Simulation summary

r²SCAN run on Cs₂LiCrC₆N₆ in P2₁/c finished: electron DOS effective mass = 4.9 mₑ, effective density of states for electrons at T = 300 K = 2.8e+20 cm⁻³, ΔE to next CB (same spin) = 0.02 eV, effective hole mass = 10 mₑ, hole DOS mass m_dh = 7.7 mₑ, N_v at 300 K = 5.4e+20 cm⁻³
r2SCAN+U run on U₃O₇S in Pm finished: electron DOS effective mass = 24 mₑ, effective density of states for electrons at T = 300 K = 3e+21 cm⁻³, ΔE to next CB (same spin) = 0.02 eV, hole DOS mass m_dh = 22 mₑ, N_v at 300 K = 2.6e+21 cm⁻³, energy separation to the next valence band of the same spin = 0.19 eV
r2SCAN+rVV10 run on C₁₃H₁₆BNO₂ in C2/c finished: electron DOS effective mass = 3.1 mₑ, effective density of states for electrons at T = 300 K = 1.4e+20 cm⁻³, ΔE to next CB = 0.16 eV, effective hole mass = 7.5 mₑ, hole DOS mass m_dh = 10 mₑ, N_v at 300 K = 7.9e+20 cm⁻³
r²SCAN run on Bi₂CuSe₄O₁₂ in P2₁/c finished: electron DOS effective mass = 8.7 mₑ, effective density of states for electrons at T = 300 K = 6.5e+20 cm⁻³, ΔE to next CB (same spin) = 1.88 eV, effective hole mass = 22 mₑ, hole DOS mass m_dh = 11 mₑ, N_v at 300 K = 9.6e+20 cm⁻³
r2SCAN+rVV10 run on sodium cerium uranium selenide Na₂Ce₂USe₆ in C2/m finished: electron DOS effective mass = 7.0 mₑ, effective density of states for electrons at T = 300 K = 4.6e+20 cm⁻³, ΔE to next CB (same spin) = 0.11 eV, spin splitting between the conduction band edges = 0.75 eV, hole DOS mass m_dh = 27 mₑ, N_v at 300 K = 3.6e+21 cm⁻³
r2SCAN+rVV10 run on cesium magnesium scandium bromide CsMgScBr₆ in P312 finished: electron DOS effective mass = 9.0 mₑ, effective density of states for electrons at T = 300 K = 6.8e+20 cm⁻³, ΔE to next CB = 0.06 eV, effective hole mass = 3.3 mₑ, hole DOS mass m_dh = 9.4 mₑ, N_v at 300 K = 7.2e+20 cm⁻³
r2SCAN+rVV10 run on sodium bismuth magnesium chloride NaBiMgCl₆ in P3̄1c finished: electron DOS effective mass = 1.9 mₑ, effective density of states for electrons at T = 300 K = 6.5e+19 cm⁻³, ΔE to next CB = 0.00 eV, effective hole mass = 4.5 mₑ, hole DOS mass m_dh = 12 mₑ, N_v at 300 K = 1.1e+21 cm⁻³
r2SCAN+U run on CaNiGe2O6 in C2/c finished: electron DOS effective mass = 0.39 mₑ, effective density of states for electrons at T = 300 K = 6e+18 cm⁻³, ΔE to next CB (same spin) = 1.10 eV, effective hole mass = 7.0 mₑ, hole DOS mass m_dh = 7.3 mₑ, N_v at 300 K = 5e+20 cm⁻³
r2SCAN+U run on radium cobalt oxide RaCoO₃ in P6₃/mmc finished: electron DOS effective mass = 21 mₑ, effective density of states for electrons at T = 300 K = 2.4e+21 cm⁻³, ΔE to next CB (same spin) = 0.00 eV, effective hole mass = 2.2 mₑ, hole DOS mass m_dh = 2.7 mₑ, N_v at 300 K = 1.1e+20 cm⁻³
r2SCAN+rVV10 run on lead tungsten oxide Pb₃WO₆ in P2₁/c finished: electron DOS effective mass = 2.1 mₑ, effective density of states for electrons at T = 300 K = 7.6e+19 cm⁻³, ΔE to next CB = 0.21 eV, effective hole mass = 1.8 mₑ, hole DOS mass m_dh = 2.4 mₑ, N_v at 300 K = 9.3e+19 cm⁻³
r²SCAN run on barium zinc hydride BaZn₂H₆ in C2/m finished: electron DOS effective mass = 0.41 mₑ, effective density of states for electrons at T = 300 K = 6.7e+18 cm⁻³, ΔE to next CB = 1.57 eV, effective hole mass = 0.80 mₑ, hole DOS mass m_dh = 1.6 mₑ, N_v at 300 K = 5.1e+19 cm⁻³
r²SCAN run on Fe4P6ON12 in I-43m finished: electron DOS effective mass = 9.1 mₑ, effective density of states for electrons at T = 300 K = 6.9e+20 cm⁻³, ΔE to next CB (same spin) = 0.04 eV, spin splitting between the conduction band edges = 0.04 eV, effective hole mass = 17 mₑ, hole DOS mass m_dh = 9.5 mₑ
r2SCAN+rVV10 run on rubidium sodium magnesium chloride RbNaMgCl₄ in P2₁/m finished: electron DOS effective mass = 0.43 mₑ, effective density of states for electrons at T = 300 K = 7e+18 cm⁻³, ΔE to next CB = 1.65 eV, effective hole mass = 2.1 mₑ, hole DOS mass m_dh = 6.8 mₑ, N_v at 300 K = 4.4e+20 cm⁻³
r2SCAN+rVV10 run on Sr3CdBr6Cl2 in C2/m finished: electron DOS effective mass = 0.52 mₑ, effective density of states for electrons at T = 300 K = 9.3e+18 cm⁻³, ΔE to next CB = 1.66 eV, effective hole mass = 5.6 mₑ, hole DOS mass m_dh = 6.8 mₑ, N_v at 300 K = 4.4e+20 cm⁻³
r²SCAN run on strontium magnesium titanium oxide SrMg₂Ti₂O₇ in Imm2 finished: electron DOS effective mass = 3.9 mₑ, effective density of states for electrons at T = 300 K = 1.9e+20 cm⁻³, ΔE to next CB = 0.21 eV, effective hole mass = 1.7 mₑ, hole DOS mass m_dh = 3.7 mₑ, N_v at 300 K = 1.8e+20 cm⁻³
r²SCAN run on US₂O₉ in P1̄ finished: electron DOS effective mass = 31 mₑ, effective density of states for electrons at T = 300 K = 4.3e+21 cm⁻³, ΔE to next CB = 0.00 eV, effective hole mass = 8.7 mₑ, hole DOS mass m_dh = 6.6 mₑ, N_v at 300 K = 4.3e+20 cm⁻³
r²SCAN run on RuK₂O₂F₄ in C2/m finished: electron DOS effective mass = 14 mₑ, effective density of states for electrons at T = 300 K = 1.4e+21 cm⁻³, ΔE to next CB = 0.05 eV, effective hole mass = 12 mₑ, hole DOS mass m_dh = 23 mₑ, N_v at 300 K = 2.7e+21 cm⁻³
r²SCAN run on K₂BiWO₈P in Ibca finished: electron DOS effective mass = 3.7 mₑ, effective density of states for electrons at T = 300 K = 1.8e+20 cm⁻³, ΔE to next CB = 0.01 eV, effective hole mass = 2.4 mₑ, hole DOS mass m_dh = 9.5 mₑ, N_v at 300 K = 7.4e+20 cm⁻³
r2SCAN+rVV10 run on rubidium potassium beryllium chloride RbKBe₂Cl₆ in C2/c finished: electron DOS effective mass = 0.48 mₑ, effective density of states for electrons at T = 300 K = 8.3e+18 cm⁻³, ΔE to next CB = 0.44 eV, effective hole mass = 4.5 mₑ, hole DOS mass m_dh = 7.6 mₑ, N_v at 300 K = 5.2e+20 cm⁻³
r2SCAN+rVV10 run on C9H10EuNO12 in P-1 finished: electron DOS effective mass = 17 mₑ, effective density of states for electrons at T = 300 K = 1.8e+21 cm⁻³, ΔE to next CB (same spin) = 0.00 eV, spin splitting between the conduction band edges = 2.88 eV, effective hole mass = 24 mₑ, in-plane effective mass of holes = 32 mₑ
r2SCAN+rVV10 run on C₁₇H₁₆O₄S₂ in C2/c finished: electron DOS effective mass = 6.5 mₑ, effective density of states for electrons at T = 300 K = 4.2e+20 cm⁻³, ΔE to next CB = 0.08 eV, effective hole mass = 4.8 mₑ, hole DOS mass m_dh = 4.5 mₑ, N_v at 300 K = 2.4e+20 cm⁻³
r2SCAN+rVV10 run on C18H14N2O4S in P-1 finished: electron DOS effective mass = 4.6 mₑ, effective density of states for electrons at T = 300 K = 2.5e+20 cm⁻³, ΔE to next CB = 0.00 eV, effective hole mass = 7.3 mₑ, hole DOS mass m_dh = 9.5 mₑ, N_v at 300 K = 7.4e+20 cm⁻³
r2SCAN+rVV10 run on rubidium silver tin bromide Rb₂AgSnBr₅ in Cmc2₁ finished: electron DOS effective mass = 1.7 mₑ, effective density of states for electrons at T = 300 K = 5.5e+19 cm⁻³, ΔE to next CB = 0.06 eV, effective hole mass = 1.4 mₑ, hole DOS mass m_dh = 2.4 mₑ, N_v at 300 K = 9.2e+19 cm⁻³
r2SCAN+U run on U₃O₆S₂ in Amm2 finished: electron DOS effective mass = 16 mₑ, effective density of states for electrons at T = 300 K = 1.6e+21 cm⁻³, ΔE to next CB (same spin) = 0.00 eV, effective hole mass = 0.60 mₑ, hole DOS mass m_dh = 0.87 mₑ, N_v at 300 K = 2.1e+19 cm⁻³
r2SCAN+rVV10 run on magnesium mercury zinc selenide Mg₂HgZnSe₄ in I4̄2m finished: electron DOS effective mass = 0.16 mₑ, effective density of states for electrons at T = 300 K = 1.5e+18 cm⁻³, ΔE to next CB = 1.89 eV, effective hole mass = 0.91 mₑ, hole DOS mass m_dh = 2.1 mₑ, N_v at 300 K = 7.6e+19 cm⁻³
r2SCAN+U run on lanthanum cerium titanium oxide LaCeTi₂O₆ in Pmn2₁ finished: electron DOS effective mass = 1.2 mₑ, effective density of states for electrons at T = 300 K = 3.4e+19 cm⁻³, ΔE to next CB (same spin) = 0.22 eV, spin splitting between the conduction band edges = 0.43 eV, effective hole mass = 6.1 mₑ, hole DOS mass m_dh = 6.0 mₑ
r²SCAN run on lead copper scandium sulfide PbCuScS₃ in Cmcm finished: electron DOS effective mass = 2.0 mₑ, effective density of states for electrons at T = 300 K = 6.9e+19 cm⁻³, ΔE to next CB = 0.19 eV, effective hole mass = 1.1 mₑ, hole DOS mass m_dh = 1.8 mₑ, N_v at 300 K = 6.3e+19 cm⁻³
r²SCAN run on LuAgS₂O₈ in P2₁/m finished: electron DOS effective mass = 0.65 mₑ, effective density of states for electrons at T = 300 K = 1.3e+19 cm⁻³, ΔE to next CB = 1.25 eV, effective hole mass = 3.0 mₑ, hole DOS mass m_dh = 7.2 mₑ, N_v at 300 K = 4.9e+20 cm⁻³
r2SCAN+rVV10 run on potassium indium plutonium chloride KIn₂PuCl₆ in R3 finished: electron DOS effective mass = 31 mₑ, effective density of states for electrons at T = 300 K = 4.3e+21 cm⁻³, ΔE to next CB (same spin) = 0.01 eV, hole DOS mass m_dh = 23 mₑ, N_v at 300 K = 2.8e+21 cm⁻³, energy separation to the next valence band of the same spin = 0.22 eV
r²SCAN run on La2Al2GeS8 in Cmc21 finished: electron DOS effective mass = 1.3 mₑ, effective density of states for electrons at T = 300 K = 3.5e+19 cm⁻³, ΔE to next CB = 0.44 eV, effective hole mass = 1.7 mₑ, hole DOS mass m_dh = 3.0 mₑ, N_v at 300 K = 1.3e+20 cm⁻³
r2SCAN+rVV10 run on C₁₆H₁₂N₂ in P2₁/c finished: electron DOS effective mass = 4.3 mₑ, effective density of states for electrons at T = 300 K = 2.3e+20 cm⁻³, ΔE to next CB = 0.00 eV, effective hole mass = 8.3 mₑ, hole DOS mass m_dh = 11 mₑ, N_v at 300 K = 8.7e+20 cm⁻³
r²SCAN run on type III GdKP₄O₁₂ finished: electron DOS effective mass = 47 mₑ, effective density of states for electrons at T = 300 K = 8e+21 cm⁻³, ΔE to next CB (same spin) = 0.00 eV, spin splitting between the conduction band edges = 1.16 eV, effective hole mass = 5.9 mₑ, hole DOS mass m_dh = 7.4 mₑ